{"compound": "Al3Ir", "space_group": "P63/mmc", "system": "free-standing 1.93 nm thick (0001) film, 15 atomic layers, both faces Al-terminated and cut 1.32 Å above the next Al/Ir layer", "method": "PBEsol on rescaled r²SCAN geometries", "remark": "this method missed its lab check on elements' work functions", "work function Φ [eV]": 3.76}